Calculations on a Mg substitutional on vanadium in C15 Laves phase TaV2 (1 in 16) with BEEF-vdW yield a density of states within about 0.4 eV of the Fermi level of 1.173 states/eV per atom.